{"formula": "InGaZnO₄ quenched into the amorphous state at 270 K ps⁻¹", "case": "Ga atom (bonded to 4 O; 2.42 Å from the defect) at interstitial H (charge -1; as a hydroxyl; nearest metals Ga at 2.4 Å, In at 2.5 Å, Zn at 2.5 Å, In at 2.8 Å and In at 2.8 Å)", "xc": "r2SCAN", "remark": "such values missed their lab check; a learned potential made the glass; metals trap two of the electrons, and in HSE06 such forms are almost never as stable as charge +1; includes a lasting rearrangement of the glass", "C_Q(⁷¹Ga) [MHz]": 21.2, "electric field gradient asymmetry parameter": 0.60}